Calculated properties

KAlTiO4 in P31c, (0001) surface
functional: DFT-r2SCAN
remark: may be polar
γ_surf: 1.3 J/m^2

CaRhAl4Si2 in P4/mmm, (102) surface
functional: DFT-r2SCAN
γ_surf: 1.0 J/m^2

Pr2PbSe4 (100) in I-42d, no. 122
functional: r2SCAN+rVV10
remark: may be polar
γ_surf: 0.8 J/m^2

Sn7Ti3O20 (110) in Cmmm, no. 65
functional: r2SCAN+rVV10
γ_surf: 1.5 J/m^2

BeCdS2 (210) in Pna21, no. 33
functional: DFT-PBEsol
γ_surf: 0.5 J/m^2

Ti2MoIr in Fm-3m, (221) surface
functional: DFT-r2SCAN
γ_surf: 2.9 J/m^2

HgAg2GeTeSe3 (010) in P1, no. 1
functional: DFT-r2SCAN
γ_surf: 0.2 J/m^2

Sc2Sr2O5 (010) in Cmce, no. 64
functional: DFT-r2SCAN
remark: perhaps lowered by a distortion
γ_surf: 0.8 J/m^2

NaSn3Se4 in Cmmm, (130) surface
functional: r2SCAN+rVV10
γ_surf: 0.4 J/m^2

InNaTe2 (110) in I4/mcm, no. 140
functional: DFT-r2SCAN
γ_surf: 0.1 J/m^2

CrB-type vanadium monoboride (111)
functional: DFT-PBEsol
γ_surf: 3.7 J/m^2

Ta2Sn in I4/mmm, (110) surface
functional: r2SCAN+rVV10
γ_surf: 2.0 J/m^2

chalcopyrite SnBeAs2 (102) in I-42d, no. 122
functional: r2SCAN+rVV10
γ_surf: 1.0 J/m^2

SnZnSbAs (021) in Cc, no. 9
functional: r2SCAN+rVV10
γ_surf: 0.7 J/m^2

Sn3InTe4 (210) in P4/mmm, no. 123
functional: r2SCAN+rVV10
γ_surf: 0.4 J/m^2

PtSrAs (201) in P213, no. 198
functional: r2SCAN+rVV10
γ_surf: 0.9 J/m^2